Simulation summary

formula	symmetry	system	functional	electronic density of states near the Fermi level (within about 0.4 eV) [states/eV per atom]
monoclinic Sr2Au2Sb	C2/m	neutral Sb on the Au site, 30-site supercell	HSEsol	0.322